Computed values

compound; system; functional; volume per cation site [Å³]; mean in-plane stress (positive if tensile) [GPa]
vacancy-compensated Mg-doped Pca2₁ Hf0.5Zr0.5O2, Mg on 3.12% of cation sites and vacancies on 1.56% of O sites; epitaxially strained to the (001) plane of the polar phase at +1% biaxial strain, in its own lowest-energy orientation, single Zr16Hf15MgO63 SQS; r2SCAN+rVV10; 33.77; 2.4